Computed values

Formula, Space group, Functional, Result
ordered Cd₀.₂₅Hg₀.₇₅S₀.₇₅Te₀.₂₅, #160, N12, wavenumber of the lowest-lying optical phonon at the Brillouin zone centre (negative if imaginary) 24.04 cm-1
Sr4AsBr5, C2/m, GLLB-SC, calculated electronic band gap 3.95 eV